First-principles data

Q: What does DFT-r2SCAN give for Sn$_{2}$AsTe(11$\bar{2}$0) surface [#160] (thickness t = 6.1 Å)?
A: The surface formation energy is 0.4 J m⁻².